| compound | case | functional | remark | result |
|---|---|---|---|---|
| slab model of the orthorhombic Pca21 ZrO2 (001) surface (free-standing, 3 cation layers) | polar along c, F⁻ addition (positive face) paired with O-to-F exchange (negative face), 1 of each per cell, in-plane area 27 Å² | r²SCAN+rVV10 | not checked against measurements; the bare film is only metastable | energy of reaction of HF with the clean slab to give surface charges and H2O, per charge pair (negative if downhill) -4.138 eV; ionisation energy change ΔIE from the bare film (bulk band-edge reference, two-face average) 0.00 eV |
| a free-standing (001) film of 6 cation layers cut from tetragonal (P42/nmc) Hf0.5Zr0.5O2 | indexed on a 3.6 × 3.6 × 5.2 Å cell, Hf and Zr in alternate planes, with 2 × (O added as a peroxide) on each face per 26 Å² cell | one-shot HSE06 on r²SCAN+rVV10 orbitals and geometries | not checked against measurements; the bare film is only metastable; it may have no barrier to the lower form; only metastable | peroxide formation energy per added O, referenced to the clean slab and O2 (negative = exothermic) 0.522 eV; ionisation energy change ΔIE from the bare film (bulk band-edge reference, two-face average) 1.18 eV |
| slab model of the orthorhombic Pca21 HfO2 (001) surface (free-standing, 2 cation layers) | polar axis: c, supercell: 1x2, area: 52 Å², O²⁻ moved from − face to + face: 1 per supercell, face signs: as-cut polarization | HSE06 on r²SCAN+rVV10 geometries | not checked against measurements; the film left that phase as it relaxed, and what it became depends on the search; rough, as the bare film leaves this phase | E(film with charges on its faces) − E(bare film), per charge pair -0.608 eV |